Computed values

compound; space group; case; method; remark; net magnetization [Bohr magnetons per atom]
CrPt3As2; Ibam, no. 72; -; r2SCAN+rVV10; not the ground state; 0.47
Fe2Pd2Ni3; C2/m, no. 12; +1.6% biaxial strain in the (001) plane; PBEsol; -; 1.18